compound & space group & case & method & work function [eV] \\
\hline
β-PtO₂(101) & Pnnm & - & r2SCAN & 6.36 \\
Cs₇Li₂Si₂O₈(100) & P1̄ & - & PBE & 1.80 \\
Hf₂Ir(101) & I4/mcm & - & r2SCAN & 4.00 \\
SrCuC & C2/m & (11-2) surface & r2SCAN & 2.72 \\
marcasite-type NiSb₂(101) & - & spin-restricted & r2SCAN & 4.75 \\
PtIrCl₈(001) & C222 & different surface termination & r2SCAN+rVV10 & 7.13 \\
NbAu₂(101̄1) & P6/mmm & - & r2SCAN & 4.71 \\
BaNi₂Ge₂(103) & I4/mmm & spin-restricted & PBE & 3.22 \\
Pb₅Sn₄Te₁₀(0001) & R3̄m & - & r2SCAN & 5.61 \\
RbRh₂P₂(001) & I4/mmm & - & r2SCAN+rVV10 & 1.62 \\
TbFe₂Si₂(001) & I4/mmm & - & r2SCAN & 2.48 \\
CsLaPt4 & R-3m & (0001) surface & r2SCAN+rVV10 & 1.91 \\
Sc₂MgGa₂(201) & P4/mbm & - & PBE & 3.97 \\
BaCu₂(101̄2) & P6/mmm & - & PBE & 2.36 \\
CsAu2Sn2 & I4/mmm & (001) surface & r2SCAN & 1.83 \\
BaZr₂SeS₃(001) & I4/mmm & - & r2SCAN+rVV10 & 3.65 \\
Zr₃Ni₂(041) & Cmmm & spin-restricted & r2SCAN & 3.80 \\
Ba₂Sr₂Cu₁₅(0001) & R3̄m & - & PBE & 2.31 \\
CsLi₄Pt₈(0001) & P6̄m2 & - & PBE & 1.77 \\
YTi₂Si(010) & Cmcm & - & r2SCAN & 2.63 \\
ThAs & Fm-3m & (100) surface & PBE & 3.14 \\
trigonal BaSi2 & P-3m1 & (11-20) surface & PBE & 3.01 \\
ReGa₄(110) & Im3̄m & - & r2SCAN & 3.58 \\
La₃Ga(111) & Pm3̄m & - & PBE & 2.99 \\
LaNi₂Si₂(103) & I4/mmm & spin-restricted & r2SCAN & 3.62 \\
ThRu2B2 & Fddd & (111) surface & r2SCAN & 3.13 \\
ZrAu₅Al₂(110) & P4/mmm & - & r2SCAN & 4.53 \\
AcIr₃B(100) & Pm3̄m & - & r2SCAN+rVV10 & 2.73 \\
Ba₂NiSi(112̄0) & P6̄m2 & - & r2SCAN & 2.26 \\
Hf₃Os(110) & Pm3̄m & - & PBE & 2.99 \\
BaPt₂As₂(001) & P4/mmm & - & r2SCAN & 1.60 \\
YPt(111) & Pm3̄m & - & r2SCAN+rVV10 & 3.29 \\